RPBE//rev-vdW-DF2 gives the surface step Ni(CH2CHCH2)2* + O* → Ni(CH2CHCH2)* + CH2CHCH2O* on the (111) face of nickel (remark: the saddle is only one stage's, and another may be higher; DFT didn't follow the whole path) an ETS − EIS, with the reactants adsorbed separately as the initial state of 1.08 eV.
r2SCAN+rVV10//rev-vdW-DF2 gives the reaction NiCp(NO)* + H* → Ni(NO)* + CpH* on Al-terminated Ni2Al3(10-11) (remark: the same calculation in rev-vdW-DF2 missed its lab check; probably too high; only an estimate, as no saddle converged) an ETS − EIS, with the reactants adsorbed separately as the initial state of 2.48 eV.